Simulation summary

DFT (r2SCAN) predicts that Ba2Cu3O5 (space group Immm) has an average volume per atom of 13.8 Å³ per atom.

TM gives orthorhombic AlZn2NO2 (100) (space group Cmc2_1, No. 36) (4.7 Å film) (remark: doubtful: it includes the strain energy of another functional's geometry) a surface formation energy of 1.10 J/m^2.

DFT (r2SCAN) predicts that the Pb_Si defect in triclinic ZnHf2Si (space group P-1, No. 2) (1 in 8) has a density of states within about 0.4 eV of the Fermi energy of 0.510 states/eV per atom.

hybrid DFT (HSE06) predicts that the neutral S_Se defect in tetragonal Zn3S2Se (space group I-4m2, No. 119) (30-atom cell) has a mean outward relaxation of the nearest neighbours around the defect of -0.085 Å and a largest atomic shift in the host crystal of 0.085 Å.

EAM (force field) gives Ta3Mo8 (space group C2/m) (remark: without LO-TO splitting) a highest optical phonon frequency at Γ of 253 cm^-1.

DFT (r2SCAN) gives orthorhombic Na4Rb2AsP (space group Pmm2, No. 25) a compression modulus of 16 GPa.

hybrid DFT (HSE06) predicts that the neutral Ti_Co defect in hexagonal Co3Ti5 (space group P6_3/mcm, No. 193) (32-atom cell, Co-rich) (remark: doubtful: it includes the strain energy of another functional's geometry) has a defect formation energy of 1.02 eV.

WC gives Ca2Pt4AuSn3 (space group P-4m2) a density of states within about 0.4 eV of the Fermi energy of 0.441 states/eV per atom.

r2SCAN+rVV10 gives a neutral Pt-on-Ni antisite (site 4 of 8) in FePtPd2Ni12 (space group Pmm2) (32-atom cell, from the pure elements) (remark: doubtful: it includes the strain energy of another functional's geometry) a defect formation energy of -0.25 eV.

PBE0 predicts that rhombohedral sodium wolframate (space group R-3, No. 148) has a calculated E_gap of 6.99 eV.

GAM predicts that monoclinic Sn2Ni3Sb2 (010) (space group Cm, No. 8) (10.1 Å film) has a calculated E_gap of 0.00 eV.

DFT (PBEsol) gives the (110) surface of ZrWO4 (space group I41/amd) (5.2 Å film) a density of states within about 0.2 eV of the Fermi energy of 0.252 states/eV per atom.